Simulation summary

| Formula | Space group | Theory | Remark | Mean distance from the Al site to its first shell of neighbours [Å] |
|---|---|---|---|---|
| PtNi3Al4 | Pm, No. 6 | GGA-PBE | doubtful: the result may have an error that comes from the set-up or the analysis | 2.544 |
| Al5N2P2As | Cm | GGA-PBE | - | 2.113 |